| Formula | Case | Functional | Remark | ¹¹⁵In quadrupolar coupling constant C_Q [MHz] |
|---|---|---|---|---|
| non-crystalline In–Ga–Zn oxide with [In]:[Ga]:[Zn] = 3:1:2 | In atom (bonded to 6 O at 2.08 to 2.32 Å), pristine structure from quench run 4 | HSE06 on r2SCAN geometries | such values missed their lab check, which had only other elements; a learned potential made the glass | -158 |